{"compound": "4H-SiC", "system": "(C_Si–Cl_C) defect complex, hexagonal C site plus cubic (k) Si site, M(q = +1) = 0 μ_B, M(q = 0) = 1 μ_B", "method": "HISS + one-dimensional multiphonon theory with HSE06 coupling", "remark": "near or past the s-wave limit, so it only shows fast capture; such values missed their lab check badly, and real capture can be far faster", "σn (direct multiphonon, 300 K, q = +1) [cm²]": 5.3e-13}